Calculated properties

When LaYCuAg (space group P4mm, no. 99) is calculated with DFT (r2SCAN), the theoretical band gap is 0.00 eV.

We ran hybrid DFT (HSE06) on Cs2InTiI6 (space group C2/m, no. 12) and found that its theoretical band gap is 1.73 eV.

We ran DFT (r2SCAN) on La3Mg3Ir2Au (space group P-62m, no. 189) and found that its theoretical band gap is 0.00 eV.

When VIrPd2 (space group Amm2, no. 38) is calculated with DFT (r2SCAN), the theoretical band gap is 0.00 eV.

We ran hybrid DFT (HSE06) on LiMgBrCl2 (space group P21/m, no. 11) and found that its theoretical band gap is 6.29 eV.

We ran hybrid DFT (HSE06) on YAM (space group P21/c, no. 14) and found that its theoretical band gap is 6.13 eV.

When Nb8C3N2 (space group C2/m, no. 12) is calculated with DFT (r2SCAN), the theoretical band gap is 0.00 eV.

When LiAgIn2Se4 (space group I-4, no. 82) is calculated with hybrid DFT (HSE06), the theoretical band gap is 1.81 eV.

We ran DFT (r2SCAN) on Ti4NiN2 (space group Cmcm, no. 63) and found that its theoretical band gap is 0.00 eV.

When NaEr(SO4)2 (space group P21/m, no. 11) is calculated with hybrid DFT (HSE06) (remark: 4f levels left out), the theoretical band gap is 7.75 eV.

We ran hybrid DFT (HSE06) on SrFe2(PO4)2·2H2O (space group C2/m, no. 12) and found that its theoretical band gap is 4.13 eV.

We ran hybrid DFT (HSE06) on C9H7FN2O (space group P212121) and found that its theoretical band gap is 4.15 eV.